Mobile holes (h⁺) in Ga1 In1 Te4 Zn1 (I$\bar{4}$, No. 82) was studied in HSE06 + SOC, where its Seebeck coefficient α for a doping density of 1e+18/cm³ at 600 K equals 554 μV K⁻¹, its Seebeck coefficient α for a doping density of 1e+19/cm³ at 600 K equals 361 μV K⁻¹, its Seebeck coefficient α for a doping density of 1e+20/cm³ at 600 K equals 192 μV K⁻¹ and its Seebeck coefficient α for a doping density of 1e+21/cm³ at 600 K equals 69 μV K⁻¹.

elpasolite Cs$_{2}$KCrF$_{6}$ was studied in r²SCAN+U and HSE06, where its low-frequency dielectric constant equals 6.

Zn3P2S8 (P-4n2) was studied in r2SCAN (remark: signs depend on the cell's orientation), where its Pockels coefficient r$_{13}$ equals -3.35 pm/V and its Pockels coefficient r$_{51}$ equals -3.30 pm/V.

ordered BeGe$_{0.5}$Si$_{0.5}$As$_{2}$ (I$\bar{4}$, No. 82) was studied in HSE06 + SOC, where its intrinsic S at T = 600 K (DOS scattering model) equals -467 μV K⁻¹ and its intrinsic S at T = 900 K (DOS scattering model) equals -310 μV K⁻¹.

Within r2SCAN, zircon-type holmium vanadate is found to have a ν of the strongest IR band of 797 cm⁻¹, an intensity of the strongest IR band of 2804 km/mol, a total infrared intensity of 5555 km/mol and an ω$_{LO}$,max of 972 cm⁻¹.

Within HSE06 + SOC, iridium triantimonide (Im$\bar{3}$, No. 204) is found to have a Seebeck coefficient α at 600 K without doping of 388 μV K⁻¹ and a Seebeck coefficient α at 900 K without doping of 298 μV K⁻¹.

Within r²SCAN + SOC, electron carriers in Bi1 O4 Y1 (I4$_{1}$/a, No. 88) is found to have a Seebeck coefficient α for a doping density of 1e+18/cm³ at 900 K of -524 μV K⁻¹, a Seebeck coefficient α for a doping density of 1e+19/cm³ at 900 K of -328 μV K⁻¹ and a Seebeck coefficient α for a doping density of 1e+20/cm³ at 900 K of -152 μV K⁻¹.

Electrons in CaAu2(SO4)4 (C2/m) was studied in r²SCAN + SOC (remark: The electrons are so heavy that they may hop rather than move in bands, which the calculation assumes), where its Seebeck coefficient α for a doping density of 1e+18/cm³ at 900 K equals -824 μV K⁻¹, its Seebeck coefficient α for a doping density of 1e+19/cm³ at 900 K equals -626 μV K⁻¹, its Seebeck coefficient α for a doping density of 1e+20/cm³ at 900 K equals -427 μV K⁻¹ and its Seebeck coefficient α for a doping density of 1e+21/cm³ at 900 K equals -228 μV K⁻¹.

Within r2SCAN, In3 Mg2 Mn1 S8 (C2/m, No. 12) (T/K = 600) is found to have a frequency ω at which the normalized cumulative κ$_{L}$ of 100 nm grains reaches 50% of 48 cm⁻¹ and a frequency ω at which the normalized cumulative κ$_{L}$ of 100 nm grains reaches 90% of 169 cm⁻¹.

Within r2SCAN, matlockite-type gadolinium oxide chloride (T/K = 300) is found to have a cubic force at classical thermal amplitudes (% of harmonic) of 13, a 4ph percentage of the scattering rate of heat-carrying modes of 9 and a Wigner coherence term as a percentage of total κ$_{L}$ of 3.

Hg2As3Br (C2/c) was studied in r²SCAN + SOC (remark: The undoped crystal's own electrons and holes change the coefficient by 10 μV/K or more up to 10¹⁸ per cm³ at 900 K, and the second set's often at heavier doping and lower temperature too. Those values hang on the gap, and on giving electrons and holes the same relaxation time. r2SCAN usually makes a gap too narrow. HSE06 gives these bands a gap of 1.45 eV), where its σ/τ in the direction of maximum conductivity at zero doping and T = 600 K equals 0.00014 ×10¹⁸ per Ω m s, its σ/τ in the direction of maximum conductivity at zero doping and T = 900 K equals 0.012 ×10¹⁸ per Ω m s, its second-highest principal conductivity over scattering time at 600 K without doping equals 9.7e-05 ×10¹⁸ per Ω m s, its second-highest principal conductivity over scattering time at 900 K without doping equals 0.0082 ×10¹⁸ per Ω m s, its electrical conductivity divided by relaxation time (undoped, third-best conducting axis, 600 K) equals 7.8e-05 ×10¹⁸ per Ω m s and its electrical conductivity divided by relaxation time (undoped, third-best conducting axis, 900 K) equals 0.0075 ×10¹⁸ per Ω m s.

Within r²SCAN+U, Co1 O3 V1 (P$\bar{1}$, No. 2) (T/K = 600) is found to have a lattice component of thermal conductivity (κ$_{l}$) of 4.7 W m⁻¹ K⁻¹, a lattice thermal conductivity κ$_{pure}$ of isotopically pure material of 4.7 W m⁻¹ K⁻¹, a lattice thermal conductivity including grain-boundary scattering (100 nm grains) of 3.7 W m⁻¹ K⁻¹, a thermal diffusivity of the lattice of 1.2 mm²/s, a constant-volume volumetric heat capacity ρc_v of 3.81 MJ/(m³ K) and a heat-capacity-weighted phonon–phonon linewidth in per cent of frequency of 4.7.

Within r²SCAN + SOC, mobile holes (h⁺) in monoclinic lithium metavanadate (C2/c, No. 15) (remark: The holes are so heavy that they may hop rather than move in bands, which the calculation assumes) is found to have a Seebeck coefficient α for a doping density of 1e+18/cm³ at 900 K of 858 μV K⁻¹, a Seebeck coefficient α for a doping density of 1e+19/cm³ at 900 K of 660 μV K⁻¹, a Seebeck coefficient α for a doping density of 1e+20/cm³ at 900 K of 461 μV K⁻¹ and a Seebeck coefficient α for a doping density of 1e+21/cm³ at 900 K of 263 μV K⁻¹.

Within HSE06 + SOC, mobile holes (h⁺) in F1 Mo2 O7 Sc1 (P2/c, No. 13) is found to have a Seebeck coefficient α for a doping density of 1e+18/cm³ at 600 K of 733 μV K⁻¹, a Seebeck coefficient α for a doping density of 1e+19/cm³ at 600 K of 534 μV K⁻¹, a Seebeck coefficient α for a doping density of 1e+20/cm³ at 600 K of 337 μV K⁻¹ and a Seebeck coefficient α for a doping density of 1e+21/cm³ at 600 K of 155 μV K⁻¹.

Within r²SCAN+U, Fe2 O8 P2 Sr1 (P2$_{1}$/c, No. 14) (remark: without LO-TO splitting) is found to have a maximum zone-center phonon frequency (no LO-TO splitting) of 1133 cm⁻¹.

Within r²SCAN + SOC, As1 Ge1 Te3 (P$\bar{3}$1m, No. 162) (remark: The undoped crystal's own electrons and holes change the coefficient by 10 μV/K or more up to 10¹⁹ per cm³ at 600 K and up to 10²⁰ at 900 K, and the second set's often at heavier doping and lower temperature too. Those values, of which some even have their sign reversed, hang on the gap, and on giving electrons and holes the same relaxation time. r2SCAN usually makes a gap too narrow. HSE06 gives these bands a gap of 0.53 eV) is found to have a σ$_{aa}$/τ at zero doping and T = 300 K of 0.0041 ×10¹⁸ per Ω m s, a σ$_{aa}$/τ at zero doping and T = 600 K of 0.27 ×10¹⁸ per Ω m s, a σ$_{aa}$/τ at zero doping and T = 900 K of 1.4 ×10¹⁸ per Ω m s, a conductivity-to-relaxation-time ratio (undoped, c direction, 300 K) of 0.0016 ×10¹⁸ per Ω m s, a conductivity-to-relaxation-time ratio (undoped, c direction, 600 K) of 0.15 ×10¹⁸ per Ω m s and a conductivity-to-relaxation-time ratio (undoped, c direction, 900 K) of 0.91 ×10¹⁸ per Ω m s.

Bi1 Ca2 O6 V1 (Cmc2$_{1}$, No. 36) (T/K = 300) was studied in r2SCAN, where its frequency ω at which the normalized cumulative κ$_{L}$ of 100 nm grains reaches 50% equals 49 cm⁻¹ and its frequency ω at which the normalized cumulative κ$_{L}$ of 100 nm grains reaches 90% equals 370 cm⁻¹.

Al3 Au4 Mg1 Sr2 (P$\bar{4}$m2, No. 115) was studied in r2SCAN, where its resistivity ρ at 300 K equals 34 μΩ·cm.

copper sesquioxide (R$\bar{3}$c, No. 167) was studied in r2SCAN, where its rms displacement of Cu along c at 298 K equals 0.058 Å, its rms thermal displacement of Cu atoms normal to the c axis at 298 K equals 0.057 Å, its rms displacement of O along c at 298 K equals 0.071 Å and its rms thermal displacement of O atoms normal to the c axis at 298 K equals 0.068 Å.

Cr3 Mg2 S8 Ti1 (R$\bar{3}$m, No. 166) (T/K = 300) was studied in r2SCAN, where its 50% thermal conductivity accumulation frequency equals 58 cm⁻¹ and its 90% thermal conductivity accumulation frequency equals 142 cm⁻¹.

Within r²SCAN+U, Ca2 Ni1 O6 Pt1 (P2$_{1}$/c, No. 14) (T/K = 300) (remark: metallic, and in good metals electrons carry most of the heat; the lattice part leaves out scattering by electrons, so may be too high) is found to have an intragrain lattice thermal conductivity along a for a grain size of 100 nm of 2.7 W m⁻¹ K⁻¹, a single-grain lattice thermal conductivity κ$_{l}$ (b axis, 100 nm grain) of 3.1 W m⁻¹ K⁻¹ and an intragranular κ$_{lat}$ along the c axis (grain size 100 nm) of 3.0 W m⁻¹ K⁻¹.

ordered Mg$_{0.5}$Zn$_{0.5}$O (R$\bar{3}$m, No. 166) (T/K = 600) was studied in r2SCAN, where its lattice thermal conductivity κ$_{L}$ in the a direction equals 5.9 W m⁻¹ K⁻¹, its κ$_{ph}$ ∥ b equals 5.9 W m⁻¹ K⁻¹ and its c-axis lattice thermal conductivity equals 4.5 W m⁻¹ K⁻¹.

Al1 P1 Te4 (P$\bar{4}$2c, No. 112) was studied in r²SCAN+rVV10, where its vibrational free energy at 50 K equals 27 meV per atom, its vibrational free energy at 100 K equals 20 meV per atom, its vibrational free energy at 200 K equals -7 meV per atom, its vibrational free energy at 298 K equals -45 meV per atom, its vibrational free energy at 600 K equals -203 meV per atom and its vibrational free energy at 1000 K equals -471 meV per atom.

Within r²SCAN+rVV10, Bi1 Rb1 S2 (R$\bar{3}$m, No. 166) is found to have a vibrational free energy at 50 K of 23 meV per atom, a vibrational free energy at 100 K of 17 meV per atom, a vibrational free energy at 200 K of -9 meV per atom, a vibrational free energy at 298 K of -46 meV per atom, a vibrational free energy at 600 K of -203 meV per atom and a vibrational free energy at 1000 K of -472 meV per atom.

Within r²SCAN+U, LaMn3Ga4O12 (Im-3) is found to have a √⟨u²⟩ per Cartesian component for La at 298 K of 0.060 Å, a √⟨u²⟩ per Cartesian component for Mn at 298 K of 0.072 Å, a √⟨u²⟩ per Cartesian component for Ga at 298 K of 0.058 Å and a √⟨u²⟩ per Cartesian component for O at 298 K of 0.071 Å.

Within HSE06 + SOC, mobile holes (h⁺) in Ag1 Cd2 Ga1 O4 (I$\bar{4}$2m, No. 121) is found to have a (S²σ/τ)_max at T = 300 K of 28 ×10¹⁰ W/(m K² s), a (S²σ/τ)_max at T = 600 K of 41 ×10¹⁰ W/(m K² s) and a (S²σ/τ)_max at T = 900 K of 42 ×10¹⁰ W/(m K² s).

Within r²SCAN+rVV10, Cd2 Se1 Te2 Zn1 (Cmc2$_{1}$, No. 36) is found to have a √⟨u²⟩ per Cartesian component for Cd at 0 K of 0.048 Å, a √⟨u²⟩ per Cartesian component for Zn at 0 K of 0.051 Å, a √⟨u²⟩ per Cartesian component for Te at 0 K of 0.042 Å and a √⟨u²⟩ per Cartesian component for Se at 0 K of 0.045 Å.

As1 Ba2 N1 Zn1 (P2$_{1}$/m, No. 11) was studied in r²SCAN+rVV10 and r²SCAN, where its position of the strongest Raman peak equals 553 cm⁻¹, its percentage contribution of the strongest mode to the total integrated Raman intensity equals 24, its differential Raman cross section per unit volume of the strongest line equals 1200 ×10⁻⁹ per cm per sr, its Raman scattering efficiency integrated over the whole spectrum equals 5100 ×10⁻⁹ per cm per sr and its directionally averaged high-frequency permittivity equals 8.24.

Within r2SCAN, Ba2HfZrO6 (Fm-3m) is found to have an optical dielectric constant of 4.41, an ionic dielectric constant of 40.2, a refr. index of 2.10, a refractive index anisotropy (Δn) of 0.000, a sub-bandgap reflectance of 0.126 and an electronic polarizability of 18.7 Å³ per formula unit.

Mg6 Mn1 O8 Zn1 (P4/mmm, No. 123) was studied in r²SCAN+U, where its centroid of the Mg-projected phonon DOS equals 330 cm⁻¹, its centroid of the Zn-projected phonon DOS equals 189 cm⁻¹, its centroid of the Mn-projected phonon DOS equals 229 cm⁻¹ and its centroid of the O-projected phonon DOS equals 422 cm⁻¹.

Mobile holes (h⁺) in Cr2 O8 Pb1 Rb2 (R$\bar{3}$m, No. 166) was studied in r²SCAN + SOC (remark: The holes are so heavy that they may hop rather than move in bands, which the calculation assumes), where its Seebeck coefficient α for a doping density of 1e+18/cm³ at 900 K equals 823 μV K⁻¹, its Seebeck coefficient α for a doping density of 1e+19/cm³ at 900 K equals 625 μV K⁻¹, its Seebeck coefficient α for a doping density of 1e+20/cm³ at 900 K equals 426 μV K⁻¹ and its Seebeck coefficient α for a doping density of 1e+21/cm³ at 900 K equals 224 μV K⁻¹.

Within r2SCAN, K1 Nb1 O7 Si2 (P4bm, No. 100) is found to have a powder SHG coefficient of 3.67 pm/V, a max. d$_{SHG}$ (all polarizations parallel) of 6.25 pm/V and a Miller's rule coefficient Δ of 0.455 pm/V.